{"formula": "α-cristobalite SiO2(101) with 4.9 single silanols per nm²", "case": "band of the skeletal bend at CH bonded to two C and Hf (the lower in wavenumber of 2 such; 2 modes per cell) at the reacting site before the step O-Hf(C5H5)(NMe2)2* → O-HfH(C5H5)(NMe2)* + MeN=CH2 (earlier: HfCp(NMe2)3 binds at O-H and loses NMe2 as HNMe2), 1.6 nm² cell", "xc": "r2SCAN+rVV10", "share of the named motion in the band [%]": 78}